[MACE-MPA-0 (machine-learned potential)] rhombohedral Mn3Cd2SSe4 (space group No. 160) (remark: not the ground state): V/N = 27.2 Å³/atom
[DFT-PBEsol] tetragonal GaIr2Hf (space group No. 139): V/N = 15.4 Å³/atom